Calculated properties

When stannite-type Cu$_2$CdSnTe$_4$ is calculated with r2SCAN+rVV10, the volume is 29.8 Å³ per atom.

We ran r2SCAN+rVV10 on ZrSI in Pmmn, No. 59 and found that its formation energy is -1.54 eV per atom.